Simulation summary

With PBEsol, we obtain for zinc-blende magnesium selenide (F-43m, #216) (+0.8% biaxial strain in the (001) plane) an E_strained − E_unstrained of 0.395 meV/atom and a ⟨σ∥⟩ (tension positive) of 0.312 GPa.

Calculations on SrAg2Al2 (I4/mmm, #139) with PET-MAD-S 1.6 (machine-learned potential) yield a ΔEf of -0.25 eV/atom.

With HSE06, we obtain for cubic indium(III) nitride (+1.6% biaxial strain in the (001) plane, other dimensions held) a calculated Eg^dir of 0.384 eV. Experiment gives unstrained InN (zincblende, F-43m) a band gap of 0.61 eV (direct).

Calculations on RbK2WS4 (I-42m, #121) with MS-B86bl yield an average volume per atom of 32.7 Å3/atom.

Calculations on Fe2Al (I4/mcm, #140) with r2SCAN yield a net magnetization of 1.64 μB per atom.

With SG4, we obtain for ZrWVN2 (Cc, #9) an average volume per atom of 11.5 Å3/atom.

Calculations on SiGe7 (P-4m2, #115) (at 8 GPa) with HSE06 yield a calculated band gap of 0.83 eV.

Calculations on CdIn2GeSbAs3 (Cm, #8) (-1.5% uniaxial strain along [010]) with B3LYP+SOC yield a calculated band gap of 0.44 eV.

With PBEsol, we obtain for LaZrCu2Ga2 (P-6m2, #187) a product of resistivity and electron mean free path along the c direction of 15.20 10⁻¹⁶ Ω m², a polycrystalline Poisson's ratio ν (Hill average) of 0.289, a longitudinal acoustic velocity (polycrystalline average) of 4.678 km s⁻¹, a S-wave velocity of the polycrystalline material of 2.548 km s⁻¹ and a Debye temperature from elastic constants of 318.4 K.

Calculations on HfWS2Te2 (P-6m2) with LDA yield an incompressibility of 50 GPa.

With optPBE-vdW, we obtain for PbCd5Te6 (R3) an average volume per atom of 38.5 Å3/atom.

With rVV10, we obtain for SnGeO2 (P4/nmm, #129) (+2% uniaxial strain along [100], other dimensions held) (remark: without LO-TO splitting) a highest phonon wavenumber at q = 0 (without LO–TO splitting) of 495 cm^-1.

With PBEsol, we obtain for CsScGeBr3Cl3 (P1, #1) a Voigt–Reuss–Hill shear modulus of 4.20 GPa, a Young's modulus (Voigt–Reuss–Hill average) of 11.47 GPa, a polycrystalline Poisson's ratio ν (Hill average) of 0.366, a longitudinal acoustic velocity (polycrystalline average) of 2.518 km s⁻¹ and a S-wave velocity of the polycrystalline material of 1.156 km s⁻¹.

With LDA, we obtain for MgPdGa (I4mm, #107) a DOS within ~0.2 eV of EF of 0.276 states/eV per atom and a mean Fermi speed of 8.658 10⁵ m/s.

Calculations on AlGe3C3N (Pm) with HISS yield an incompressibility of 212 GPa.

With HSE06, we obtain for RbPN2 (Fd-3m, #227) an average volume per atom of 13.0 Å3/atom.